First-principles data

Calculations on GaAlNP [P3m1] with PET-OMat-S (machine-learned potential) yield a heat of formation of -0.51 eV per atom.